crystal, space group, method, remark, zone-center TO phonon frequency [cm^-1], experiment
tetragonal neodymium orthovanadate, -, r2SCAN+D4, the highest polar mode's, 817, -
dodecacalcium hepta-aluminate, "I-4, tetragonal", PBE0, the highest polar mode's, 933, -
normal spinel magnesium aluminium oxide, -, HSE, the highest polar mode's, 677, -
rock-salt cadmium monoxide, -, r2SCAN+D3, -, 274, zone-centre TO phonon = 32.5 meV
brucite (MDH), -, GGA-PBE, the highest polar mode's, 3734, -
galena (PbS), Fm-3m, "PET-OMat, harmonic, on a structure that the potential relaxed and DFT didn't", -, 43.1, "zone-centre TO phonon = 67 cm⁻¹ (NaCl type, 77 K)"
YVO4, I41/amd, B3LYP, the highest polar mode's, 808, -
rock-salt NaCl, "Fm-3m, cubic", SCAN, -, 179, "zone-centre TO phonon = 164 cm⁻¹ (approximate, single infrared absorption band)"
fluorite-type strontium dichloride, -, r2SCANh, -, 140, "zone-centre TO phonon = 141 cm⁻¹ (fluorite, F1u mode, infrared)"
rock-salt calcium monoselenide, -, rev-vdW-DF2, -, 182, zone-centre TO phonon = 168 cm⁻¹
monoclinic Ga2S3, Cc, r2SCAN+D3, the highest polar mode's, 408, "Ga2S3 (γ, F-43m): zone-centre TO phonon = 9.45 THz (298 K, infrared reflectivity)"
LiH, Fm-3m, MS2, -, 631, zone-centre TO phonon = 590 cm⁻¹ (not a low-temperature value)
rutile ZnF2, P42/mnm, RPBE, the highest polar mode's, 317, -
zinc-blende gallium(III) antimonide, "F-43m, cubic", OFR2, -, 226, "zone-centre TO phonon = 231 cm⁻¹ (zincblende, 4 K)"
lithium nickel phosphate, "Pnma, orthorhombic", BLYP, the highest polar mode's, 1052, -
spinel zinc iron oxide, "Fd-3m, cubic", revPBE, the highest polar mode's, 449, -